According to PBEsol+DMFT, MnCoIn (space group I4mm) has a highest long-lived on-site d-electron moment in the paramagnetic (PM) phase of 3.379 Bohr magnetons and a largest instantaneous d-shell magnetic moment of 3.557 Bohr magnetons.